Computed values

r2SCAN+rVV10 run on 1T-HfS2 [P-3m1, No. 164], point defect B_i (remark: the guest may have taken a host atom's site) finished: shortest B–S bond length, q = +3 = 1.84 Å
hybrid DFT (HSE06) run on wurtzite CdS [P6_3mc, No. 186], point defect B_i finished: shortest B–S bond length, q = +3 = 1.83 Å, shortest B–S bond length, q = +1 = 1.66 Å, shortest B–S bond length, q = 0 = 1.72 Å
hybrid DFT (HSE06) run on ordered GeSe0.75S0.25 [P-1, No. 2], point defect B_i, alloy with ordered site occupancies finished: shortest B–S bond length, q = +3 = 1.89 Å, shortest B–S bond length, q = +1 = 1.90 Å, shortest B–S bond length, q = -2 = 1.81 Å, shortest B–S bond length, q = -3 = 1.84 Å